First-principles data

Task: estimate the r2SCAN+D3(BJ)-ATM result for a free-standing 2D crystal of Hf3ZrTiSe10.
Answer: E_vac − E_VBM 5.79 eV

Task: estimate the HSE06 result for the V2AuS4(110) surface [Imm2] (12.3 Å film).
Answer: E_vac − E_VBM 5.15 eV

Q: What does HISS give for the In3Ga2As2Sb3(11-20) surface [R3m] (8.8 Å film)?
A: The E_vac − E_VBM is 5.26 eV.

Q: What does HSE06 give for the In(Al) defect in a sheet of AlAsSiS (1 in 12) (remark: doubtful)?
A: The E_vac − E_VBM is 6.25 eV.

Q: What does MS0 give for a sheet of Ga2SeS [P2/m] (1 layer)?
A: The E_vac − E_VBM is 6.16 eV.

Q: What does HSE06 give for the (100) surface plane of Sc2Te3 (scandium(III) telluride) [Fddd] (8.1 Å film)?
A: The E_vac − E_VBM is 5.38 eV.

Task: estimate the AM05 result for the CsO3Cl(11-20) surface [R3m] (6.3 Å film).
Answer: E_vac − E_VBM 6.17 eV

Q: What does r2SCAN give for the (110) surface plane of Cu2O3 (copper(III) oxide) [Fdd2] (11.2 Å film)?
A: The E_vac − E_VBM is 7.27 eV.

Q: What does r2SCAN+rVV10 give for the Al2GeSe(110) surface [I-42d] (4.1 Å film)?
A: The E_vac − E_VBM is 5.39 eV.

Task: estimate the LDA result for a free-standing 2D crystal of BiSeI (bismuth selenoiodide) [P21/m] (2 layers).
Answer: E_vac − E_VBM 6.22 eV
Experimentally, BiSeI (Pnma) has an ionisation energy of 6.3 eV (approximate; BiOI contamination observed on sample surface).

Q: What does r2SCAN give for the (100) surface plane of Rb2AgBiCl6 (rubidium silver bismuth chloride) [I4/m] (3.7 Å film)?
A: The E_vac − E_VBM is 5.52 eV.

Task: estimate the r2SCAN+rVV10 result for the AgCd2AlO4(100) surface [I-42m] (10.1 Å film).
Answer: E_vac − E_VBM 6.61 eV

Task: estimate the SG4 result for a sheet of Ge2STe [Pmc21] (2 layers) (remark: doubtful).
Answer: E_vac − E_VBM 4.27 eV

Task: estimate the MS-B86bl result for the In5S7(110) surface [C2/m] (7.2 Å film).
Answer: E_vac − E_VBM 5.00 eV

Task: estimate the r2SCAN+D3(BJ)-ATM result for the CdZn2STe2(100) surface [I-4m2] (8.4 Å film).
Answer: E_vac − E_VBM 5.35 eV

Task: estimate the PBEsol result for the Ag2GaBO4(100) surface [I-4] (12.1 Å film).
Answer: E_vac − E_VBM 5.61 eV